First-principles data

* wurtzite GaN with Fe on 16.7% of the cation sites, stress-free, one quasi-random Ga40Fe8N48 cell, single domain: r2SCAN (remark: the same calculation in r2SCAN+rVV10 missed its lab check; an electronic state is unsure) piezoelectric constant d33 2.8 pm/V, piezoelectric constant d31 -1.4 pm/V, piezoelectric constant d15 -2.6 pm/V, piezoelectric constant d33,f of a clamped film (along c) 1.95 pm/V
* cation-codoped polar orthorhombic HfO2 containing Ba (6.25% of cation sites) and Ta (12.5% of cation sites), unstressed, one Hf26Ta4Ba2O64 special quasi-random structure, single-domain, long axis labelled 1, positive 3 along the polarization relative to the fluorite parent phase: LDA (remark: not checked against measurements) piezoelectric constant d33 -2.0 pm/V, piezoelectric constant d31 -2.4 pm/V, piezoelectric constant d32 -3.2 pm/V, piezoelectric constant d15 -2.5 pm/V, piezoelectric constant d24 6.7 pm/V, piezoelectric constant d33,f of a clamped film (along c) -4.02 pm/V
* cation-codoped polar orthorhombic Hf0.5Zr0.5O2 containing Sc (12.5% of cation sites) and W (6.25% of cation sites), unstressed, one Hf13Zr13Sc4W2O64 special quasi-random structure, single-domain, long axis labelled 1, positive 3 along the polarization relative to the fluorite parent phase: r2SCAN (remark: not checked against measurements) piezoelectric constant d33 -2.3 pm/V, piezoelectric constant d31 -7.7 pm/V, piezoelectric constant d32 -2.2 pm/V, piezoelectric constant d15 -6.9 pm/V, piezoelectric constant d24 6.5 pm/V, piezoelectric constant d33,f of a clamped film (along c) -4.64 pm/V
* wz-GaN:Sr,Si with 25% Sr and 25% Si as percentages of all cation sites, zero pressure, one Ga24Sr12Si12N48 SQS, single-domain state: PBEsol (remark: the same calculation in r2SCAN+rVV10 missed its lab check; functionals disagree widely) piezoelectric constant d33 3.8 pm/V, piezoelectric constant d33,f of a clamped film (along c) 2.45 pm/V